Computed values

Within PBEsol, Ca5PdAg4 (P4/mmm) is found to have a bulk modulus of 46 GPa. Ca4RhAg3 (R-3m) was studied in PBEsol, where its bulk modulus equals 49 GPa. Within PET-OMAD-S (machine-learned potential), TaPd6Cu5 (Cmmm) is found to have a bulk modulus of 177 GPa. Cd3Y3Au2Ag (P-62m) was studied in r2SCAN, where its bulk modulus equals 84 GPa.